DFT results

| crystal | space group | case | theory | remark | computed bandgap energy [eV] |
|---|---|---|---|---|---|
| Nb₂B | No. 166 | in the unit cell of Zr₂B | r2SCAN+rVV10+SOC | - | 0.0 |
| Ti₂CN₄ | No. 164 | in the unit cell of Hf₂CN₄ | HSE | - | 1.6 |
| CdHBr | P1 | - | DD-r2SCANH | - | 3.9 |
| MgSc₂Te₄ | No. 166 | - | HSE06+D3 | - | 1.6 |
| Sn₂Si₂Ge₃C | No. 35 | - | DFT-LDA | - | 0.0 |
| BaAg2F8 | I422 | - | N12-SX | - | 3.9 |
| Sn₄S₂Se₅Te | No. 156 | - | HISS+SOC | - | 0.0 |
| K₂NaH₂F | No. 8 | (001) biaxial strain, ε = +1.2% | DD-RSH-CAM | - | 6.4 |
| BaCd₃O₄ | No. 65 | - | HSE | - | 0.9 |
| AuS | No. 12 | - | HSE06+D3 | - | 1.3 |
| ordered SnSe₀.₂Te₀.₈ | No. 166 | - | HSE12s | doubtful: the gap is so narrow that the bands may be crossed or inverted | 0.1 |
| Li₂Sr₂PAs | No. 187 | in the unit cell of Li₂Ba₂PAs | HSE | - | 1.4 |